r2SCAN+rVV10 with HSE06 band edges predicts that orthorhombic CsCuO (100) on top of rhombohedral InGaZnO4 (11-20) has a band offset VBM(CsCuO) − VBM(InGaZnO4) of 2.00 eV and a band offset CBM(CsCuO) − CBM(InGaZnO4) of 1.20 eV.
r2SCAN+rVV10 with HSE06 band edges predicts that rhombohedral RbYS2 (0001) on top of cubic InP (111)A, coincidence cell 3 has a band offset VBM(RbYS2) − VBM(InP) of 0.810 eV and a band offset CBM(RbYS2) − CBM(InP) of 2.65 eV.
r2SCAN+rVV10 gives a cubic ZrMo2 (100)/fcc Cu (100) junction an ideal work of separation (W_sep) of 3.51 J/m², a shortest nearest-neighbour distance across the interface of 2.49 angstrom and a work function difference (ZrMo2 minus Cu) of -0.636 eV.
r2SCAN+rVV10 predicts that an orthorhombic Sr2Ta2O7 (010)/tetragonal Ba2SnO4 (001) junction has an ideal work of separation (W_sep) of 0.687 J/m², a shortest nearest-neighbour distance across the interface of 2.45 angstrom and an interface dipole of 1.10 eV.
r2SCAN+rVV10 predicts that C2/m NbAs2(001) on P31c Si3N4(10-10) has a shortest nearest-neighbour distance across the interface of 2.03 angstrom and an interface dipole of -0.200 eV.
r2SCAN+rVV10 gives Pnna GeAsSe(001) on P-421m BaSe3(001) an ideal work of separation (W_sep) of 0.197 J/m², a shortest nearest-neighbour distance across the interface of 3.35 angstrom and an interface dipole of 0.0514 eV.
r2SCAN+rVV10 predicts that an orthorhombic Cu2SnTe3 (010)/rhombohedral InGaZnO4 (11-20) junction (remark: this method failed a lab check: work of separation) has an ideal work of separation (W_sep) of 0.441 J/m².
r2SCAN+rVV10 gives a cubic Si (111)/fluorite ThO2 (111) junction, coincidence cell 3 a shortest nearest-neighbour distance across the interface of 1.71 angstrom.